DFT results

Task: estimate the PBEsol result for the band of the Si-O stretch of OH bonded to Si (mixed with the motion of the slab's own bonds; the lower in wavenumber of 2 such; one mode per cell) at the reacting site before the step O-HfCl3* + MeNH2 → O-HfCl2(NHMe)* + HCl (earlier: HfCl4 binds at O-H and loses Cl as HCl) on α-cristobalite SiO2(101) surface with 4.9 single silanol groups per nm² (slab model with a cell area of 1.6 nm²) (remark: such values missed their lab check in r2SCAN+rVV10).
Answer: ω_harm 911 cm⁻¹